First-principles data

compound & system & method & remark & result \\
\hline
Cu at the coincidence interface of Ru(0001) with N-terminated WC-type TaN(0001) & one solute atom per 1.01 nm², matched at 16:13 surface cells, rotated by 13.9°, TaN strained by 2.2% and 2.2% & GGA-PBEsol & the same calculation in r2SCAN missed its lab check; an idealized interface, with no sites tried inside the TaN; the fracture surfaces are metastable & Rice-Wang ΔW$_{sep}$ per solute, solute retained on the cleaved Ru surface (< 0 embrittling) -0.02 eV \\
interstitial H at the coincidence interface of Si-terminated CoSi2(111) with β-Si3N4(0001) & one solute atom per 0.49 nm², matched at 4:1 surface cells, rotated by 0°, Si3N4 strained by -1.2% and -1.2% & r²SCAN & this method missed its lab check; an idealized interface, with no sites tried inside the Si3N4; may not be fully relaxed; the fracture surfaces are metastable & Rice-Wang change in work of separation per solute atom, solute on the CoSi$_{2}$ fracture surface (negative if embrittling) 0.08 eV; change in ideal work of separation per unit area on solute segregation, solute remaining on the CoSi$_{2}$ surface 0.03 J/m2 \\
Mn at the Σ11 (113)[1$\bar{1}$0] symmetric tilt grain boundary of fcc Ir & one solute atom per 0.86 nm² & r²SCAN & only its sign was checked against measurements & change in ideal work of separation per segregant atom, Rice-Wang thermodynamic model, segregant remaining at its as-fractured site (negative if embrittling) -0.31 eV; change in the Griffith work of interfacial separation due to the solute (solute left at the site where cleavage finds it) -0.06 J/m2 \\
Si at the Σ11 (113)[1$\bar{1}$0] STGB in bcc Mo & one solute atom per 0.99 nm² & RPBE & only its sign in r2SCAN was checked against measurements & Δ(2γ_int) per solute atom in the Rice-Wang model, solute at its most stable site on either fracture surface (negative = embrittling) -0.25 eV \\
H at the Rh(111)/bilayer graphene coincidence interface & one solute atom per 0.81 nm², matched at 13:16 surface cells, rotated by 13.9°, graphene strained by -1.6% and -1.6% & r²SCAN+rVV10 & the same calculation in r2SCAN missed its lab check; an idealized interface, with no sites tried inside the graphene; the host has moments that may be an artifact & Rice-Wang ΔW$_{sep}$ per solute, solute retained on the cleaved Rh surface (< 0 embrittling) -0.09 eV; change in work of separation per unit area (solute on the Rh fracture surface) -0.02 J/m2 \\
S at the (10-11)[1-210] symmetric tilt grain boundary in hcp Ru & one solute atom per 0.66 nm² & RPBE & only its sign in r2SCAN was checked against measurements & change in ideal work of separation per segregant atom, Rice-Wang thermodynamic model, segregant remaining at its as-fractured site (negative if embrittling) -2.69 eV \\
interstitial C at the metastable form of the coincidence interface of IrAl(110) with O-terminated α-quartz SiO2(0001) & one solute atom per 1.27 nm², matched at 10:6 surface cells, rotated by 0°, SiO2 strained by 1.4% and -0.6% & r²SCAN & this method missed its lab check; an idealized interface, with no sites tried inside the SiO2; the partner has distorted; the clean interface may be only metastable; the host has moments that may be an artifact; the conductor would break within itself first; the fracture surfaces are metastable; the bare oxygen-rich face may have a lower form & Rice-Wang change in work of separation per solute atom, solute on the IrAl fracture surface (negative if embrittling) 0.05 eV; change in ideal work of separation per unit area on solute segregation, solute remaining on the IrAl surface 0.01 J/m2 \\
silicon at the coincidence-lattice interface of molybdenum (110) with the (0001) face of β-phase Si$_{3}$N$_{4}$ & one solute atom per 1.05 nm², matched at 15:2 surface cells, rotated by 19.5°, Si3N4 strained by 3.6% and 1.5% & GGA-PBEsol & the same calculation in r2SCAN missed its lab check; an idealized interface, with no sites tried inside the Si3N4; the fracture surfaces are metastable; includes a transfer of charge that parted faces wouldn't have & Rice-Wang change in work of separation per solute atom, solute on the Si$_{3}$N$_{4}$ fracture surface (negative if embrittling) -0.04 eV \\
W substituting for Al at the Σ3 (112)[1$\bar{1}$0] symmetric tilt grain boundary in RhAl with the CsCl structure & one solute atom per 0.87 nm² & RPBE & not checked against measurements & Δ(2γ_int) per solute atom in the Rice-Wang model, solute at its most stable site on either fracture surface (negative = embrittling) -0.45 eV \\
Cl substituting for Ti at the coincidence interface of C54 TiSi2(001) with Ti-terminated TiN(111) & one solute atom per 1.38 nm², matched at 7:19 surface cells, rotated by 4.2°, TiN strained by -3.1% and -3.6%, with a the shortest axis and c the longest & r²SCAN & this method missed its lab check; an idealized interface, with no sites tried inside the TiN; the host has moments that may be an artifact; the interface was relaxed in a higher electronic state; the conductor would break within itself first & Rice-Wang change in work of separation per solute atom, solute on the TiSi$_{2}$ fracture surface (negative if embrittling) -3.08 eV; change in ideal work of separation per unit area on solute segregation, solute remaining on the TiSi$_{2}$ surface -0.36 J/m2 \\
As on the Si site at the Σ11 (113)[1$\bar{1}$0] symmetric tilt grain boundary in fluorite NiSi$_{2}$ & one solute atom per 0.72 nm² & GGA-PBEsol & not checked against measurements & change in ideal work of separation per segregant atom, Rice-Wang thermodynamic model, segregant remaining at its as-fractured site (negative if embrittling) -0.85 eV \\
F at the Σ11 (113)[1$\bar{1}$0] symmetric tilt grain boundary of fcc Cu & one solute atom per 0.85 nm² & r²SCAN & only its sign was checked against measurements & change in ideal work of separation per segregant atom, Rice-Wang thermodynamic model, segregant remaining at its as-fractured site (negative if embrittling) -1.61 eV; change in the Griffith work of interfacial separation due to the solute (solute left at the site where cleavage finds it) -0.30 J/m2 \\
S substituting for Al at the coincidence interface of RuAl(110) with Si-terminated 3C-SiC(111) & one solute atom per 1.64 nm², matched at 13:20 surface cells, rotated by 16.1°, SiC strained by 0.8% and -1.3% & GGA-PBEsol & the same calculation in r2SCAN missed its lab check; an idealized interface, with no sites tried inside the SiC & Rice-Wang change in work of separation per solute atom, solute on the RuAl fracture surface (negative if embrittling) -0.41 eV \\
interstitial nitrogen at the (110) twin boundary in NiSi (MnP structure type) & one solute atom per 0.68 nm² & r²SCAN & not checked against measurements; the fracture surfaces are metastable & Δ(2γ_int) per solute atom in the Rice-Wang model, solute at its most stable site on either fracture surface (negative = embrittling) -2.19 eV; change in work of separation per area, solute in the most favourable surface site on either side of the fracture -0.52 J/m2; energy to transfer the solute from an interstitial site in bulk NiSi to its most stable site on either fracture surface -2.69 eV \\
interstitial N at the coincidence interface of Si-terminated NiSi2(111) with Ti-terminated TiN(111) & one solute atom per 0.88 nm², matched at 7:12 surface cells, rotated by 10.9°, TiN strained by -2.8% and -2.8% & r²SCAN & this method missed its lab check; an idealized interface, with no sites tried inside the TiN; the conductor would break within itself first & Rice-Wang change in work of separation per solute atom, solute on the NiSi$_{2}$ fracture surface (negative if embrittling) 1.57 eV; change in ideal work of separation per unit area on solute segregation, solute remaining on the NiSi$_{2}$ surface 0.29 J/m2 \\
sulfur impurity at the CSL Σ5 (210)[001] symmetric tilt boundary in fcc silver & one solute atom per 0.75 nm² & GGA-PBEsol & only its sign in r2SCAN was checked against measurements & Δ(2γ_int) per solute atom in the Rice-Wang model, solute at its most stable site on either fracture surface (negative = embrittling) -0.83 eV \\
interstitial F at the Σ11 (113)[1-10] symmetric tilt grain boundary in L12 Al3Sc & one solute atom per 1.11 nm² & r²SCAN & not checked against measurements & Δ(2γ_int) per solute atom in the Rice-Wang model, solute at its most stable site on either fracture surface (negative = embrittling) -1.58 eV; change in work of separation per area, solute in the most favourable surface site on either side of the fracture -0.23 J/m2; energy to transfer the solute from an interstitial site in bulk Al$_{3}$Sc to its most stable site on either fracture surface -2.92 eV \\
interstitial N at the coincidence interface of Al-terminated θ-CuAl2(001) with TiN(001) & one solute atom per 0.72 nm², matched at 1:4 surface cells, rotated by 0°, TiN strained by 0.3% and 0.3% & r²SCAN & this method missed its lab check; an idealized interface, with no sites tried inside the TiN & Rice-Wang change in work of separation per solute atom, solute on the CuAl$_{2}$ fracture surface (negative if embrittling) -0.11 eV; change in ideal work of separation per unit area on solute segregation, solute remaining on the CuAl$_{2}$ surface -0.02 J/m2 \\
S substitution for Ti at the (131) TB of C54 TiSi$_{2}$ & one solute atom per 0.73 nm², with a the shortest axis and c the longest & GGA-PBEsol & not checked against measurements & Δ(2γ_int) per solute atom in the Rice-Wang model, solute at its most stable site on either fracture surface (negative = embrittling) -3.10 eV \\
Al at the coincidence interface of Cu(111) with bcc Ta(110) & one solute atom per 0.78 nm², matched at 14:10 surface cells, rotated by 10.2°, Ta strained by 3.1% and -2.7% & r²SCAN & this method missed its lab check; an idealized interface, with no sites tried inside the Ta; the conductor would break within itself first & Rice-Wang ΔW$_{sep}$ per solute, solute retained on the cleaved Cu surface (< 0 embrittling) -0.05 eV; change in work of separation per unit area (solute on the Cu fracture surface) -0.01 J/m2 \\
fluorine at the coincidence-lattice interface between the (111) face of Ir and the (001) face of TiN & one solute atom per 1.02 nm², matched at 16:11 surface cells, rotated by 4.3°, TiN strained by 3.6% and 0.3% & GGA-PBEsol & the same calculation in r2SCAN missed its lab check; an idealized interface, with no sites tried inside the TiN & Rice-Wang change in work of separation per solute atom, solute on the TiN fracture surface (negative if embrittling) -3.56 eV \\
carbon impurity at the CSL Σ5 (310)[001] symmetric tilt boundary in fcc rhodium & one solute atom per 0.91 nm² & r²SCAN & only its sign was checked against measurements & Δ(2γ_int) per solute atom in the Rice-Wang model, solute at its most stable site on either fracture surface (negative = embrittling) -0.54 eV; change in work of separation per area, solute in the most favourable surface site on either side of the fracture -0.09 J/m2 \\
Cl substituting for Ru at the metastable form of the coincidence interface of RuAl(110) with O-terminated α-quartz SiO2(0001) & one solute atom per 1.26 nm², matched at 10:6 surface cells, rotated by 0°, SiO2 strained by 1.1% and -1% & r²SCAN & this method missed its lab check; an idealized interface, with no sites tried inside the SiO2; the partner has distorted; the clean interface may be only metastable; a lower, rearranged form isn't counted; the host has moments that may be an artifact; the interface was relaxed in a higher electronic state; the conductor would break within itself first; the fracture surfaces are metastable; the bare oxygen-rich face may have a lower form & Rice-Wang change in work of separation per solute atom, solute on the RuAl fracture surface (negative if embrittling) -0.75 eV; change in ideal work of separation per unit area on solute segregation, solute remaining on the RuAl surface -0.10 J/m2 \\
Ti substitution for Si at the (112)[1$\bar{1}$0] symmetric tilt GB in C11b-type MoSi$_{2}$ & one solute atom per 0.82 nm² & RPBE & not checked against measurements & Δ(2γ_int) per solute atom in the Rice-Wang model, solute at its most stable site on either fracture surface (negative = embrittling) 0.21 eV \\
interstitial F at the Σ3 (111)[1-10] symmetric tilt grain boundary in CsCl-type NiAl & one solute atom per 0.57 nm² & RPBE & not checked against measurements & Δ(2γ_int) per solute atom in the Rice-Wang model, solute at its most stable site on either fracture surface (negative = embrittling) -3.24 eV \\
Mo substituting for Al at the Σ3 (112)[1-10] symmetric tilt grain boundary in CsCl-type RuAl & one solute atom per 0.87 nm² & GGA-PBEsol & not checked against measurements & Δ(2γ_int) per solute atom in the Rice-Wang model, solute at its most stable site on either fracture surface (negative = embrittling) 0.48 eV \\
interstitial O at the (103)[010] symmetric tilt grain boundary in C11b WSi2 & one solute atom per 1.00 nm² & r²SCAN & not checked against measurements & Δ(2γ_int) per solute atom in the Rice-Wang model, solute at its most stable site on either fracture surface (negative = embrittling) -3.45 eV; change in work of separation per area, solute in the most favourable surface site on either side of the fracture -0.56 J/m2; energy to transfer the solute from an interstitial site in bulk WSi$_{2}$ to its most stable site on either fracture surface -5.00 eV \\
C at the coincidence interface of Mo(110) with Si-terminated 3C-SiC(111) & one solute atom per 0.84 nm², matched at 6:5 surface cells, rotated by 19.5°, SiC strained by 2.3% and 0.2% & r²SCAN & this method missed its lab check; an idealized interface, with no sites tried inside the SiC & Rice-Wang ΔW$_{sep}$ per solute, solute retained on the cleaved Mo surface (< 0 embrittling) -0.24 eV; change in work of separation per unit area (solute on the Mo fracture surface) -0.05 J/m2 \\
Cl substituting for Co at the coincidence interface of Si-terminated CoSi2(111) with Ti(0001) & one solute atom per 0.86 nm², matched at 7:12 surface cells, rotated by 10.9°, Ti strained by -2.2% and -2.2% & GGA-PBEsol & the same calculation in r2SCAN missed its lab check; an idealized interface, with no sites tried inside the Ti; the partner has distorted; the fracture surfaces are metastable; a lower, rearranged form isn't counted; the interface was relaxed in a higher electronic state; the conductor would break within itself first & Rice-Wang ΔW$_{sep}$ per solute, solute retained on the cleaved Ti surface (< 0 embrittling) -4.40 eV \\
C substituting for Si at the coincidence interface of C54 TiSi2(001) with Si-terminated 3C-SiC(111) & one solute atom per 0.59 nm², matched at 3:7 surface cells, rotated by 10.7°, SiC strained by 1.6% and 1%, with a the shortest axis and c the longest & r²SCAN & this method missed its lab check; an idealized interface, with no sites tried inside the SiC; includes a transfer of charge that parted faces wouldn't have & Rice-Wang change in work of separation per solute atom, solute on the SiC fracture surface (negative if embrittling) 1.67 eV; change in ideal work of separation per unit area on solute segregation, solute remaining on the SiC surface 0.45 J/m2 \\
Th at the coherent Ir(111)/Ru(0001) interface & one solute atom per 0.77 nm², matched at 1:1 surface cells, rotated by 0°, Ru strained by 0.5% and 0.5% & RPBE & the same calculation in r2SCAN missed its lab check; an idealized interface, with no sites tried inside the Ru; the conductor would break within itself first & Rice-Wang ΔW$_{sep}$ per solute, solute retained on the cleaved Ru surface (< 0 embrittling) -2.20 eV \\
Pd at the Cu(111)/TiN(111) coincidence interface with N-terminated TiN & one solute atom per 0.66 nm², matched at 4:3 surface cells, rotated by 30°, TiN strained by -2.4% and -2.4% & r²SCAN & this method missed its lab check; an idealized interface, with no sites tried inside the TiN & Rice-Wang ΔW$_{sep}$ per solute, solute retained on the cleaved Cu surface (< 0 embrittling) -0.19 eV; change in work of separation per unit area (solute on the Cu fracture surface) -0.05 J/m2 \\